Computed values

O vacancy with added 2 F near the interface of SiO2 on Si0.5Ge0.5(001) strained to Si, in the Si0.5Ge0.5, 0.3 Å away from interface 1; HSE (remark: one site in one model; not checked against measurements); E_pass (vs. F2 molecules, EF at Si0.5Ge0.5 midgap, exothermic if negative): -7.98 eV; passivation reaction energy (negative if exothermic) from 2 HF, releasing H2 (Fermi level at mid-gap of Si0.5Ge0.5): -2.17 eV
individual Mo adatom at the Ag(111) B-step with triangular microfacets; transition-state theory on r2SCAN+rVV10 (remark: this method missed its lab check on barriers; the adatom is metastable, as it's lower once it enters or rearranges the surface; the prefactor is assumed, and may be tenfold off; only a scale, as the barrier is under 3 kT); per-path rate constant for interlayer exchange down the step at 250 °C: 8e+10 s⁻¹; per-path rate constant for interlayer exchange down the step at 400 °C: 1.4e+11 s⁻¹
clean Rh(111), F atom (in F4W; bonded to W; one of 4 alike) of the adsorbed product of the step WF5* → WF4* + F* (earlier: WF6 dissociates at its bond to F), surface concentration Γ = 1.01 nm⁻²; r2SCAN ΔSCF on r2SCAN+rVV10 geometries (remark: its lab check passed, but had no case like this; the product may have lower forms); F 1s binding energy (referenced to the Fermi level, calibrated to one measured line): 684.55 eV
wurtzite GaN with Be on 4.17% of the cation sites and Hf on 4.17% of the cation sites, stress-free, one quasi-random Ga44Be2Hf2N48 cell; r²SCAN (remark: not checked against measurements); open-circuit LA velocity along c, vL^D: 7.81 km s⁻¹